Simulation summary

## fluorine-terminated m-HfO2(001) with a bridging F density of 7.6 nm⁻², F atom (bonded to N; one of 3 alike) of intact adsorbed NF3, surface coverage 0.95 nm⁻²
PBEsol ΔSCF on r2SCAN+rVV10 geometries results
remark: its lab check passed, but had no case like this; one of several forms of this termination; the surface is metastable, as it has a lower form; at best metastable, as a reacted form is lower; less sure, as electrons probably drifted into a level that the hole pulls down
F 1s binding energy (referenced to the vacuum level of the adsorbate-free surface, calibrated to one measured line): 694.15 eV

## hydroxyl-terminated hexagonal La2O3(0001) with a surface OH density of 10.0 nm⁻², F atom (bonded to C; one of 6 alike) of intact adsorbed hexafluoroacetylacetone (enol), surface coverage 0.83 nm⁻²
r2SCAN ΔSCF on r2SCAN+rVV10 geometries results
remark: its lab check passed, but had no case like this; one of several forms of this termination; the surface is metastable, as it has a lower form; a bond of the surface opens; a little less sure, as it converged slowly
F 1s binding energy (referenced to the vacuum level of the adsorbate-free surface, calibrated to one measured line): 692.04 eV